the Rh–acac bond scission Rh(acac)* → Rh* + acac* on the (100) surface of rhodium (acac: acetylacetonate) was studied in harmonic transition-state theory on RPBE//rev-vdW-DF2 (remark: the barrier may be too low, as DFT didn't follow the whole path), where its log10 of the forward rate constant in s⁻¹ (200 °C) equals 4.3, its log10 of the forward rate constant in s⁻¹ (300 °C) equals 5.9, its log10 of the forward rate constant in s⁻¹ (400 °C) equals 7.0 and its log10 of the backward rate constant in s⁻¹ (300 °C, per site at unit coverages) equals 5.5.

the reaction Mo(PhMe)2* → Mo(cyclo[C(CH2)CHCHCHCHCH])(PhMe)* + H* on Mo(110) precovered with 9.1 O per nm² (1.75 nm² cell) was studied in harmonic transition-state theory on rev-vdW-DF2 (remark: this method missed its lab check on clean surfaces' barriers; includes a transfer of charge that depends on the cell, and is probably overstated; the barrier may be too high, as the path starts above the reactants' lowest state; the layer rearranges into a higher form than its reference, and a lower one may exist), where its log10 of the forward rate constant in s⁻¹ (200 °C) equals 2.6, its log10 of the forward rate constant in s⁻¹ (300 °C) equals 4.4 and its log10 of the forward rate constant in s⁻¹ (400 °C) equals 5.6.

Within harmonic transition-state theory on RPBE//rev-vdW-DF2, the reaction Ir(cod)(Cp)* → Ir(cyclo[CCH2CH2CHCHCH2CH2CH])(Cp)* + H* on Ir(111) precovered with 5.6 NH per nm² (1.61 nm² cell, cod: 1,5-cyclooctadiene) (remark: the layer has a lower arrangement that the search missed; the layer rearranges into a higher form than its reference, and a lower one may exist; the search may have missed a lower arrangement of the layer; may be too fast, as any rise to the separated fragments isn't counted; the reactant is unbound in this method, so this means little) is found to have a log10 of the forward rate constant in s⁻¹ (200 °C) of -7.7, a log10 of the forward rate constant in s⁻¹ (300 °C) of -4.1 and a log10 of the forward rate constant in s⁻¹ (400 °C) of -1.6.

Within harmonic transition-state theory on RPBE//rev-vdW-DF2, the reaction Ru(C2H5)Cp(CO)2* → RuCp(CO)2* + C2H5* on Ru(10-15) precovered with 8.9 CO per nm² (1.69 nm² cell) (remark: the barrier may be far too high, as the path may not begin at the reactant's lowest pose; may be too fast, as any rise to the separated fragments isn't counted; the reactant is unbound in this method, so this means little) is found to have a log10 of the forward rate constant in s⁻¹ (200 °C) of 6.5, a log10 of the forward rate constant in s⁻¹ (300 °C) of 7.8 and a log10 of the forward rate constant in s⁻¹ (400 °C) of 8.8.

the reaction AlHI* → AlI* + H* on Al/Cu-terminated θ-CuAl2(101) was studied in harmonic transition-state theory on rev-vdW-DF2 (remark: this method missed its lab check on barriers; the saddle has no imaginary mode on a rigid slab), where its log10 of the forward rate constant in s⁻¹ (200 °C) equals 9.8, its log10 of the forward rate constant in s⁻¹ (300 °C) equals 10.3, its log10 of the forward rate constant in s⁻¹ (400 °C) equals 10.6 and its log10 of the backward rate constant in s⁻¹ (300 °C, per site at unit coverages) equals 8.6.